rev-vdW-DF2 run on F_Si defect 3.4 Å beneath the Si/Ti-terminated (210) surface of TiSi, axes b < c < a finished: height of F above the clean surface's top atoms = -3.11 Å, displacement of F from the lattice site = 0.78 Å, distance from F to the nearest Ti = 1.98 Å, Bader charge of F = -0.85 e, largest displacement of a host atom = 0.23 Å
ωB97M-V//r2SCAN+rVV10 run on α-cristobalite SiO2(101) terminated by 4.9 non-geminal single silanol groups per nm², reaction O-Si(nPr)Cl2* + H → O-Si(nPr)Cl* + HCl (ligand's removal by a hydrogen atom; following O-H* + Si(nPr)Cl3 → O-Si(nPr)Cl2* + HCl; the grafted Si is bonded to one O of the surface), surface cell area 1.63 nm² (remark: not checked against measurements) finished: adsorption energy before reaction (negative if bound) = 0.03 eV, reaction energy (from the separated reactants to the separated products) = 0.55 eV, reaction energy (from the separated reactants to the adsorbed products, before desorption) = 0.26 eV, desorption energy of the gaseous product = 0.29 eV
HSE06 run on diamond cubic Si (space group Fd-3m), In on Si's site next to a vacancy of Si, charge 0, spin 1/2, about C2h symmetry, nucleus: Si with 4 Si at 2.36 to 2.38 Å, 3.93 Å from the atom with the most spin, mean of 2 alike (remark: sensitive to the k-mesh; the isotropic part lacks core polarization) finished: principal ²⁹Si hyperfine value (smallest in size) = -8.27 MHz, principal ²⁹Si hyperfine value (middle in size) = -8.49 MHz, principal ²⁹Si hyperfine value (largest in size) = -14.3 MHz
transition-state theory on ωB97M(2)//PBE0-D3(BJ) run on gas-phase reaction SiMe3(OEt) + NH3 → SiMe3(NH2) + EtOH (remark: not checked against measurements; the barrier from the reactants' complex may be much higher) finished: log10 of the rate per molecule in s⁻¹ under 100 Pa of the co-reactant (200 °C) = -14.5, log10 of the rate per molecule in s⁻¹ under 100 Pa of the co-reactant (300 °C) = -11.6, log10 of the rate per molecule in s⁻¹ under 100 Pa of the co-reactant (400 °C) = -9.5
r2SCAN+rVV10 run on 0.5 ML O(3-fold hollow)/Mo(110)-(2×1), surface Mo atom (bonded to O and 10 Mo, and to N of the adsorbate; 0.9 Å below the adsorbate-free surface's top heavy atom) beside intact adsorbed HfCp(NMe2)3, at a coverage of 0.89/nm² (remark: at best metastable, as a reacted form is lower) finished: bond length Mo-O = 2.18 Å, shortest bond length Mo-Mo = 2.56 Å, longest bond length Mo-Mo = 3.28 Å, bond length Mo-N (to the adsorbate) = 2.32 Å
rev-vdW-DF2//r2SCAN+rVV10 run on chlorinated m-HfO2(-111), Cl areal density 9.2 × 10¹⁴ cm⁻², reaction Hf* + 4 Cl* + 3 HCOOH(g) → Hf vacancy + HfCl(HCOO)3(g) + 3 HCl(g) at a top Hf atom (originally bonded to 4 O and 3 Cl), surface unit cell of 1.31 nm² (remark: r2SCAN+rVV10 missed its lab check on which materials etch; includes the strain of a crowded layer; may include a rearrangement of the surface) finished: overall reaction energy per atom removed = 0.83 eV
GGA-PBEsol run on polar orthorhombic (Pca21) HfO2 with Ba on 3.12% of the cation sites and compensating vacancies on 1.56% of the O sites, (001) film at -3% biaxial strain, one quasi-random Hf31BaO63 cell (remark: not checked against measurements) finished: mean static permittivity (at fixed strain) = 20.6, static permittivity normal to the film (at fixed strain) = 22.5, mean optical permittivity = 5.16, static permittivity along the long axis a (at fixed strain) = 18.3, static permittivity along b (at fixed strain) = 21.0, static permittivity along the polar axis c (at fixed strain) = 22.5
HSE06 on r2SCAN geometries run on amorphous In-Ga-Zn-O (In:Ga:Zn = 1:1:2), Ga atom (neighbours O at 1.81, 1.82 and 1.85 Å; nearest metal Zn at 3.08 Å; 2.2 Å from the defect) at an O vacancy (charge +1; the missing O was bonded to 2 Ga and 1 Zn; nearest metals Ga at 1.7 Å, Ga at 2.2 Å, Ga at 3.1 Å, Zn at 3.3 Å and Zn at 3.4 Å) (remark: a learned potential made the glass; this form is never the stable one in HSE06) finished: net s spin on the atom (in its PAW sphere) = 0.035 electrons, net p spin on the atom (in its PAW sphere) = 0.056 electrons, net d spin on the atom (in its PAW sphere) = 0.011 electrons
r2SCAN+rVV10 run on zinc blende GaN with Zn on 12.5% of the cation sites and Hf on 12.5% of the cation sites, stress-free, one quasi-random Ga36Zn6Hf6N48 cell finished: volume per cation site = 23.65 Å³
optB88-vdW//rev-vdW-DF2 run on the reaction cyclo[CCH(O)CHCHCHCH2]* → cyclo[CCH(O)CHCHCHCH]* + H* on Rh(211) (remark: the same calculation in rev-vdW-DF2 missed its lab check) finished: activation barrier from the adsorbed reactant = 0.83 eV
ωB97M-V//ωB97X-D3(BJ) run on gas-phase dissociative electron attachment e⁻ + AlCpH → AlH + Cp⁻ (remark: not checked against measurements) finished: thermochemical threshold energy at 0 K = 0.24 eV
ωB97X-D3(BJ) run on gaseous Mo(NtBu)2(NMe2)⁺, singlet, cation of: bis(tert-butylimido)(dimethylamido)molybdenum finished: zero-point energy = 9.228 eV